DFT results

crystal & symmetry & system & method & remark & result & measured \\
\hline
rock salt CdS & - & - & HSEsol & - & net magnetic moment 0.00 μB per atom & - \\
Ca5In2Sb6 & Pbam & start: r²SCAN & G0W0@r²SCAN & - & least direct gap by G0W0 from r2SCAN 0.78 eV; excess of the least direct gap over the band gap by G0W0 from r2SCAN 0.00 eV & optical gap 0.64 eV (Ca5Ga2As6 type, optical absorption) \\
Ti$_5$Sn$_2$N$_4$ & P$\bar{6}$m2 & - & DFT (r2SCAN) & - & density 6.40 g/cm³; energy above competing phases 98 meV/atom; cohesive energy 5.86 eV/atom; states at Fermi level 0.40 per eV per atom & - \\
Pd3Bi2S2 & I213 & - & DFT (PBEsol) & - & shear modulus 16 GPa; Young's modulus 44 GPa & - \\
TiV$_2$O$_7$ & Pa$\bar{3}$ & - & DFT (r2SCAN) & - & net magnetic moment 0.00 μB per atom & - \\
pyrite-type GeN$_2$ & - & - & DFT (r2SCAN) & no self-trapped carrier was found & hole self-trapping energy 0.00 eV & - \\
half-Heusler TiCoSb & - & - & DFT (r2SCAN) & - & density 7.57 g/cm³; energy above competing phases -280 meV/atom; cohesive energy 4.64 eV/atom & - \\
Tm$_6$ZnSb$_2$ & P$\bar{6}$2m & - & DFT (PBEsol) & - & formation energy -0.59 eV per atom & - \\
LiZr2Ge2PS & P4/nmm & - & DFT (r2SCAN) & - & net magnetic moment 0.00 μB per atom & - \\
C$_3$H$_3$O$_3$N$_3$ & C2/c & - & a fit to the RPA's screening (on r²SCAN's bands) & - & inverse range of the screening 1.36 Å⁻¹ & - \\
antiperovskite La$_3$SnN & - & - & r²SCAN+rVV10 & - & shear modulus 46 GPa; Young's modulus 115 GPa & - \\
PdPtIn2 & Cmcm & (101) surface & DFT (r2SCAN) & - & work function 4.46 eV & - \\
Ni$_{12}$Ga$_4$N$_3$ & Im$\bar{3}$m & - & DFT (r2SCAN) & - & net magnetic moment 0.00 μB per atom & - \\
Nb$_3$Cd & P4/nmm & (001) facet & the study of adsorption in HSE06 (starting from r²SCAN's structures) & - & adsorption energy of O by HSE06 -0.01 eV & - \\
Ba$_5$Sn$_2$O$_9$ & C2/m & (001) facet & DFT (r2SCAN) & - & ionization potential 3.41 eV & - \\
CsTa₈Te₁₂ & P1̄ & - & r²SCAN+rVV10 & - & formation energy -0.48 eV per atom & - \\
6H-SiC & P6$_3$mc & start: r²SCAN & G0W0@r²SCAN & - & least direct gap by G0W0 from r2SCAN 4.46 eV & SiC (cubic, F-43m): smallest direct gap 6.0 eV (300 K) \\
TiAl & C2/m & - & DFT (r2SCAN) & the magnetic order is undecided & net magnetic moment 0.00 μB per atom & - \\
Zn4B6O13 & I-43m & - & r²SCAN+rVV10 & - & net magnetic moment 0.00 μB per atom & - \\
VTc$_2$As & Fm$\bar{3}$m & (211) facet & r²SCAN+rVV10 & - & work function 4.48 eV & - \\
GaAsO4 & Cmcm & - & r²SCAN+rVV10 & - & formation energy -1.69 eV per atom & GaAsO4 (P3121): formation enthalpy -240.6 kcal/mol (298 K) \\
KNa2Cu2AgP2 & P-3m1 & - & DFT (r2SCAN) & - & shear modulus 21 GPa; Young's modulus 54 GPa & - \\
LaCoAl & Pnma & - & DFT (r2SCAN) & - & shear modulus 25 GPa; Young's modulus 64 GPa & - \\
WAs$_2$O$_7$ & P1 & - & r²SCAN+U & - & volume 15.1 Å³ per atom & - \\